Computed values

rhombohedral BaSrSbBr in R3m was studied in GGA-PBEsol, where its Debye temperature from elastic wave velocities equals 164.1 K.
tetragonal RuGa₂ in P4/mmm was studied in HSE, where its bulk elastic modulus equals 148 GPa.